Task: estimate the PBEsol result for trigonal Zn2PbS3 in P3m1, #156.
Answer: electron effective mass m* 0.63 m0

Q: What does DD-RSH-CAM give for dry ice (carbon dioxide) (at 4 gigapascals)?
A: The calculated lowest direct bandgap is 12.42 eV.

Task: estimate the WC result for Pb3ZrTi2O9 in Cmmm (at 6 GPa).
Answer: hole eff. mass (directional harmonic avg.) 0.430 m0

Task: estimate the r2SCAN result for L10 FeNi in P4/mmm, #123 (+0.75% [110] uniaxial strain) (remark: without LO-TO splitting).
Answer: highest Γ-point phonon frequency 306 1/cm

Q: What does r2SCAN+D3(BJ)+SOC give for delafossite copper indium oxide (strained +3% in shear between [1-100] and [11-20])?
A: The electron effective mass m* is 0.51 m0.

Q: What does LDA give for orthorhombic InMn2WB4 in Pmmm, #47 (remark: doubtful)?
A: The volume is 10 Å3/atom.

Q: What does r2SCAN give for orthorhombic Al4PdNiMn2 in Pmmm, #47?
A: The net magnetization is 0.6 μB/atom.

Q: What does SevenNet-l3i5 (machine-learned potential) give for Cu4Ca2SiGeS8 in Amm2 (remark: without LO-TO splitting)?
A: The highest Γ-point phonon frequency is 515 1/cm.

Task: estimate the PBEsol result for orthorhombic ScHg2RbTe4 in I222, #23.
Answer: volume 37 Å3/atom

Task: estimate the HSE12s result for Fe3Pt2Ni in C2/m (at 3 GPa).
Answer: net magnetization 1.9 μB/atom

Q: What does PET-MAD-S 1.6 (machine-learned potential) give for triclinic Pd2IrGe4 in P-1, #2 (remark: without LO-TO splitting)?
A: The highest Γ-point phonon frequency is 248 1/cm.

In experiments on YVO4 (I41/amd), the band gap is 3.7 eV (host lattice of activated phosphor).
Task: estimate the r2SCAN0 result for scheelite-type yttrium vanadate.
Answer: calculated lowest direct bandgap 5.544 eV